DFT results

r2SCAN+rVV10 gives a lone copper atom on ruthenium (0001) carrying 25% of a monolayer of carbon (remark: the added element's arrangement is assumed) a d_min(adatom–Ru) at the saddle point of the lowest-energy hopping path of 2.43 Å, an adatom height at the transition state of the easiest hop, relative to the clean surface's outermost atom of 0.99 Å, a QTAIM (Bader) charge at the saddle point of the lowest-barrier hop of 0.25 e and an adatom spin moment magnitude (Hirshfeld) at the lowest-barrier hopping saddle point of 0.00 μB.